Within DFT (PBEsol), Sn2GePb7 (Imm2) is found to have an average volume per atom of 37.9 A^3/atom.